* the aqueous half-reaction [MnCl4(H2O)2]⁻ + e⁻ ⇌ [MnCl4]²⁻ + 2 H2O: ωB97M-V/SMD//B3LYP-D4 with no outer waters and a literature proton hydration energy (remark: this method missed its lab check; the method's mean absolute error on like measurements is 0.49 V) standard potential E° vs. SHE 1.59 V